DFT results

We ran DFT-PBEsol on Mg4Cd2TeSe5 [P1] (-2% uniaxial strain along [001]) and found that its calculated direct band gap is 1.592 eV.